First-principles data

r²SCAN with semicore states gives an O atom (bonded to 4 In at 2.06 to 2.47 Å) in amorphous In-Ga-Zn oxide (In:Ga:Zn = 4:1:1) (defect-free, quenched sample 1) (remark: such values missed their lab check; a learned potential made the glass) a quadrupole coupling C_Q of ¹⁷O of 3.55 MHz.
rev-vdW-DF2 gives SiO adsorbed on Mo/Si-terminated tetragonal MoSi2(110) a shortest bond from adsorbate O to surface Si of 1.77 Å, a shortest bond from adsorbate O to surface Mo of 2.26 Å, a shortest bond from adsorbate Si to surface Si of 2.38 Å, a shortest bond from adsorbate Si to surface Mo of 2.57 Å and a O-Si bond length within the adsorbate of 1.78 Å.
r²SCAN+rVV10 predicts that Na single atom on defective free-standing 1H-MoSe2 monolayer with one missing Mo atom (where it lands, in a periodic sheet of 80 atoms) has a highest filled level relative to the vacuum (on the atom's side) of -4.66 eV and a lowest empty level relative to the vacuum (on the atom's side) of -4.31 eV.
hybrid DFT (HSE06) predicts that Mg_In in cubic InP [F-43m, #216] (charge -1) has an on-site force constant of Mg (in any direction) of 6.6 eV/Å².
CCSD(T)//ωB97X-D3(BJ) gives the gas-phase ion-pair formation e⁻ + Ga(Me-amd) → Ga⁺ + Me-amd⁻ + e⁻ (Me-amd: N,N'-dimethylacetamidinato) (remark: not checked against measurements) a thermochemical threshold energy at 0 K of 7.93 eV.
HSE06 on r²SCAN geometries gives Be dissolved interstitially in a-SiCN:H with 39% H (mean over cells' lowest sites) (remark: not checked against measurements; the glass is a bond-switching model) a transition level above valence band (+2/0) of 1.53 eV.
LAK on r²SCAN geometries predicts that a Zn atom (neighbours O at 1.94, 1.96 and 1.98 Å; H at 1.79 Å; nearest metal Zn at 2.81 Å; 1.79 Å from the defect) at interstitial H (charge 0; as H on metal; nearest metals Zn at 1.8 Å, Zn at 1.8 Å, Ga at 3.1 Å, In at 3.1 Å and Zn at 3.2 Å) in amorphous 1:1:4 indium-gallium-zinc oxide (remark: a learned potential made the glass; the structure isn't a minimum in HSE06; the isotropic part lacks core polarization; this form is never the stable one in HSE06) has an isotropic ⁶⁷Zn hyperfine coupling of -33.6 MHz, a principal ⁶⁷Zn hyperfine value (smallest in size) of -22.4 MHz, a principal ⁶⁷Zn hyperfine value (middle in size) of -34.0 MHz and a principal ⁶⁷Zn hyperfine value (largest in size) of -44.3 MHz.
r²SCAN+rVV10 gives the polar Pca2₁ phase of HfO2 with 6.25 cat.% Ce ((111) film at +2% biaxial strain, one quasi-random Hf30Ce2O64 cell, uniform polarization reversal with the polar and spacer layers swapping roles) (remark: another path to the same state is lower) a volume per cation site (at the transition state) of 35.92 Å³ and a calculated band gap (at the transition state) of 2.44 eV.
PBE0-D3(BJ)//ωB97X-D3(BJ) predicts that the gas-phase ion-pair formation e⁻ + SnMe3I → SnMe2I⁺ + CH3⁻ + e⁻ (remark: not checked against measurements) has a thermochemical threshold energy at 0 K of 9.66 eV.
PBEsol + Boltzmann transport with electron-phonon scattering gives rock-salt ScSb [Fm-3m] (remark: the same calculation in r2SCAN missed its lab check on Hall coefficients for a constant mean free path; without dispersion, so weakly bound layers or chains may lie too far apart) an ordinary weak-field Hall coefficient at 295 K (negative if electron-like) of 3.87 ×10⁻¹⁰ m³/C and a phonon-limited Hall mobility at 295 K of 26 cm²/(V s).
DFT (r2SCAN) gives substitutional Ru on the Ta site in amorphous Ir45Ta55 (mean over sites) (remark: this method missed its lab check; a learned potential made the glass; only 2 sites gave a value; sites were chosen for an easy hop of the host's atom) an activation energy of the vacancy hop relative to Ta's own (barrier difference less binding) of 1.05 eV.
transition-state theory with Eckart tunneling on CCSD(T)//ωB97X-D3(BJ) gives the gas-phase ligand exchange SiH2Cl2 + SiH3N(CH3)2 → SiHCl2N(CH3)2 + SiH4 (remark: not checked against measurements; part of the path wasn't followed, so the barrier may be higher) a log10 of the rate constant in cm³ molecule⁻¹ s⁻¹ (100 °C, high-pressure limit) of -26.8, a log10 of the rate constant in cm³ molecule⁻¹ s⁻¹ (200 °C, high-pressure limit) of -24.5, a log10 of the rate constant in cm³ molecule⁻¹ s⁻¹ (300 °C, high-pressure limit) of -22.9 and a log10 of the rate constant in cm³ molecule⁻¹ s⁻¹ (400 °C, high-pressure limit) of -21.8.
transition-state theory on r²SCAN+rVV10 gives the reaction Ru(EtCp)2 → C14H17Ru* + H* (by C-H scission, on the surface's metal atoms; Ru(EtCp)2 = bis(ethylcyclopentadienyl)ruthenium) at a full inhibitor layer of 1,3-dimethylimidazol-2-ylidene (bound by IMe → C5H7N2* + ½ H2; 3.4 per nm²), less one molecule per cell, on TiN (100), bare (1.78 nm² cell, gas at 10 Pa) (remark: not checked against measurements; a higher saddle may lie on the way; an unconfirmed saddle; assumes that the H is carried off; other bonds change too; with estimated vibrations) a log10 of the net rate per site in s⁻¹, ignoring competing reactions (150 °C) of -11.2, a log10 of the net rate per site in s⁻¹, ignoring competing reactions (250 °C) of -9.2 and a log10 of the net rate per site in s⁻¹, ignoring competing reactions (350 °C) of -7.9.
r²SCAN+rVV10 gives CF2 adsorbed on OH-terminated 4H-SiC(0001), with one OH on each top Si atom (coverage 1.02 per nm², intact) (remark: an idealized termination; at best metastable, as a reacted form is lower in r2SCAN+rVV10) a net Bader charge on the adsorbate of 0.00 e and a vacuum level shift on adsorption of -0.10 eV.
RPBE predicts that the Σ5 (001) twist grain boundary in fcc Rh (remark: the same calculation in r2SCAN missed its lab check) has a grain boundary energy of 1.093 J/m².
PBEsol with a finer k-mesh on r²SCAN+rVV10 geometries predicts that a tetragonal PbTiO3(001) film (space group P4mm) between two short-circuited SrO-terminated SrRuO3(001) electrodes (17 cation planes thick, ending in TiO2, cubic perovskite SrRuO3 strained to fit the film, abrupt single-domain model, with Zr in place of all the outermost cations at its top interface, polarized toward the top interface) (remark: the same calculation in HSE06 missed its lab check; sensitive to spin; a band edge is near the Fermi level in r2SCAN+rVV10, so carriers may spill into the film) has an electron barrier (interface that the polarization points away from) of 1.39 eV, an electron barrier (interface that the polarization points toward) of 0.03 eV, a hole barrier (interface that the polarization points away from) of 0.24 eV and a hole barrier (interface that the polarization points toward) of 1.60 eV.